Computed values

LaLuS3 [Pnma] by Boltzmann equation in r2SCAN => mean lattice thermal conductivity at 300 K by the Boltzmann equation in r2SCAN 1.91 W/(m K)